Within DFT (PBEsol), the (100) facet of TiSi (titanium monosilicide) [Cmmm, orthorhombic] (12.6 Å film) (remark: doubtful) is found to have a near-Fermi-level density of states (DOS, window half-width ≈ 0.2 eV) of 0.592 states/eV per atom.
Within r2SCAN+SOC, the (110) facet of La-Zn-In compound La3ZnIn2 [P4/mmm, tetragonal] (8.0 Å film) is found to have a near-Fermi-level density of states (DOS, window half-width ≈ 0.2 eV) of 1.178 states/eV per atom.